DFT-PBEsol run on B3 Ba4 Li1 N6 (Im-3m) finished: density = 4.76 g/cm³, energy above competing phases = 14 meV/atom; vs lab value: density = 4.564 g/cm³ (cubic, X-ray density)
DFT (r2SCAN) run on Al3 Au4 (I4/mmm) finished: shear modulus = 36 GPa, Young's modulus = 98 GPa
HSE06+D3 run on Al1 As1 S1 Zn1 (R3m) finished: energy of formation = -0.75 eV/atom
r²SCAN+rVV10 run on As2 Ca4 Ga1 Na1 Te3 (P21/c), neutral tellurium vacancy (VTe), Te-rich finished: defect formation energy = 4.49 eV
r²SCANh run on CaY8Mn7O24 (P-1) finished: volume = 11.4 Å³/atom
r²SCAN+U, with faces that a learned potential relaxed and DFT didn't run on Fe5 La3 O12 (Ia-3d) finished: formation energy of a 5 nm particle, from slabs that a learned potential relaxed and DFT didn't = -2.397 eV per atom
DFT (r2SCAN) run on O17 Pb12 (P2/m) finished: density = 8.96 g/cm³, cohesive energy = 3.95 eV/atom
r²SCAN+rVV10 run on C2 Zr3 (0001) surface (R-3m) finished: work function = 4.62 eV
HSE06+D3 run on AgPb3F8 (P4/mbm) finished: volume = 16.5 Å³/atom
DFT (r2SCAN) run on Cs1 Sc1 Se2 (R3m) finished: density = 4.75 g/cm³, energy above competing phases = 12 meV/atom, cohesive energy = 4.27 eV/atom
DFT (r2SCAN) run on La8Cr3TiRu4O24 (P-1) finished: largest atomic moment = 2.33 μB, magnetisation = 0.14 T, size of the spin polarisation at Fermi level = 100 %, lead of parallel spins over the best other order = -17 meV per magnetic atom
DFT (r2SCAN) run on ScPd2Sb (Fm-3m) finished: density = 8.90 g/cm³, cohesive energy = 4.54 eV/atom, states at Fermi level = 0.324 per eV per atom
r²SCANh run on Li2 Mo3 S4 (P1) finished: calculated least direct gap = 2.29 eV, calculated band gap with spin-orbit coupling = 2.18 eV, density = 4.84 g/cm³, energy above competing phases = -22 meV/atom
r²SCAN+rVV10 run on TlInS2-II (10-17) surface (R-3m) finished: surface energy = 0.43 J/m2
DFT (r2SCAN) run on Ni4 Pd4 Sc1 Sn8 Zr7 (Imm2) finished: volume = 20.3 Å³/atom
DFT (r2SCAN) run on Cu2 O3 Si1 (P2221) finished: shear modulus = 16 GPa, Young's modulus = 41 GPa